Ag₂HfO₃ (C2/m) | r2SCAN meta-GGA | magnetic moment 0.0 μB per atom
Li2Pd2Se (Pn-3m) | r2SCAN meta-GGA | formation energy -0.5 eV per atom
type-I clathrate Ge (Pm-3n), (100) surface | r2SCAN meta-GGA | surface energy 0.9 J/m²; vs measured: Ge (Fd-3m): surface energy 1.06 J/m² ({111} implied)
CuAu₃ (I4̄3m), (111) face | the study of adsorption in HSE06 (starting from r²SCAN's structures) | adsorption energy of O by HSE06 1.28 eV | adsorption energy of OH by HSE06 -0.14 eV | adsorption energy of O less that of OH by HSE06 1.42 eV
SnGe₂S₃ (Pnma) | r²SCAN+rVV10 | magnetic moment 0.0 μB per atom
perovskite BaSnO₃ | r²SCAN for the defects, against the other code's G0W0 band edges | p-type doping limit above G0W0's valence-band top 1.18 eV | n-type doping limit below G0W0's conduction-band bottom -1.62 eV
Hf₂HS (P4/nmm) | r²SCAN+rVV10 | volume 15 Å³ per atom
Na₁₅Mg₄Al₇Sn₄O₃₀ (C2) | HSE06 hybrid DFT | theoretical band gap 4.9 eV
CdZn₂Se₃ (Cc) | DD-RSH-CAM with spin-orbit coupling | theoretical excess of the least direct gap over the band gap by DD-RSH-CAM 0.00 eV
Sc₂Co₃Ga (P6₃/mmc) | r2SCAN meta-GGA (remark: the magnetic order is undecided) | magnetic moment 0.6 μB per atom
Hf₃Se₂S₄ (C2/m) | the study of doping limits (r²SCAN+rVV10, against HSE06's band edges) | n-type doping limit below the conduction-band bottom -0.89 eV
Cs₂Rh₄SiAs₃ (Amm2) | r2SCAN meta-GGA | formation energy -0.7 eV per atom
CuInSiS₄ (I4̄) | r2SCAN meta-GGA | volume 22 Å³ per atom
Ca3YO4 (Pm-3m) | r2SCAN meta-GGA | bulk modulus 131 GPa
W7Tc5Zn2Si22 (P4/mmm) | r2SCAN meta-GGA | magnetic moment 0.0 μB per atom
LaAlB₄ (Pbam) | r2SCAN meta-GGA | density 5.10 g/cm³ | energy above competing phases 204 meV/atom | cohesive energy 5.77 eV/atom | states at Fermi level 0.14 per eV per atom
Hf₄MoGe₃ (I4/mcm), (310) face | r2SCAN meta-GGA | surface energy 2.1 J/m²
Li₃Zn₂SbO₆ (C2/m) | r2SCAN meta-GGA | bulk modulus 115 GPa
Sc₂Zr₃Hg₄B₈ (R3̄m), (0001) face | r2SCAN meta-GGA | surface energy 0.4 J/m²
Au₅Bi₂Sb₄ (P3̄m1) | r²SCAN+D4 | density 11.68 g/cm³ | states at Fermi level 0.44 per eV per atom
ZnAl₂O₄ (R3m) | HSE06 hybrid DFT | theoretical least direct gap 5.45 eV | density 4.60 g/cm³ | energy above competing phases 18 meV/atom; vs measured: ZnAl2O4 (gahnite, Fd-3m): density 4.62 g/cm³
MgV₂O₆ (P3̄) | NEVPT2 | energy of Ni²⁺'s ³T2 band 0.90 eV | energy of Ni²⁺'s ³T1(F) band 1.54 eV | energy of Ni²⁺'s ³T1(P) band 3.19 eV
Y₅GaTe₅ (C2/m), (010) face | r²SCAN+rVV10 | work function 4.0 eV
TlVO₃ (Pbcm) | r²SCAN+U+rVV10 | theoretical least direct gap 3.06 eV
TiPtB (P3̄m1) | r2SCAN meta-GGA | formation energy -0.9 eV per atom
MgNiIr₅CdB₂ (P2/m), (100) face | PET-MAD | adsorption energy of whole H2O by a learned potential, which relaxed the structures -0.90 eV
Mg2InN (P63/mmc) | r2SCAN meta-GGA | density 4.10 g/cm³ | energy above competing phases 109 meV/atom | cohesive energy 3.16 eV/atom | states at Fermi level 0.24 per eV per atom
ZnFe₇Si₄O₁₆ (P2₁/c) | r²SCAN+U | density 4.44 g/cm³ | energy above competing phases 7 meV/atom
Mg₂Au₃SbO₆ (C2/m) | HSE06 hybrid DFT | magnetic moment 0.0 μB per atom
Ge₂Nb₉S₆ (P6̄2m) | GGA-PBEsol | bulk modulus 123 GPa
AuAlF₈ (P1̄) | r²SCAN+rVV10 | bulk modulus 29 GPa
GdCu₈Cd₃InGe₃Te₄Se₁₂ (Pm) | r²SCAN+rVV10 (remark: the magnetic order is undecided) | largest atomic moment 6.99 μB | magnetisation 0.10 T | lead of parallel spins over the best other order 0.0 meV per magnetic atom